{"compound": "MoS3SeW", "space_group": "P3m1", "system": "under biaxial strain of -4.5% in the (0001) plane, other dimensions fixed", "method": "PBE+D3(BJ)", "avg. NN distance rNN [angstrom]": 2.398, "smallest first-neighbour distance of selenium [angstrom]": 2.504, "maximum distance from Se to its first-shell neighbors [angstrom]": 2.504}
{"compound": "CdO2Pb", "space_group": "P21/m", "system": "at the lattice parameters of CdSnO2", "method": "PBE+D3(BJ)", "avg. NN distance rNN [angstrom]": 2.195, "average distance from the Pb site to its 4 nearest neighbors [angstrom]": 2.289}
{"compound": "FeMnPdNi", "space_group": "Pmmm", "system": "+2% uniaxial strain along [010], other dimensions held", "method": "PBE", "avg. NN distance rNN [angstrom]": 2.635, "smallest first-neighbour distance of manganese [angstrom]": 2.635, "maximum distance from Mn to its first-shell neighbors [angstrom]": 2.712}
{"compound": "NaCd", "space_group": "Pmmn", "system": "+2.4% uniaxial strain along [100], other dimensions held", "method": "PBEsol", "avg. NN distance rNN [angstrom]": 3.153, "smallest first-neighbour distance of sodium [angstrom]": 3.153, "maximum distance from Na to its first-shell neighbors [angstrom]": 3.485}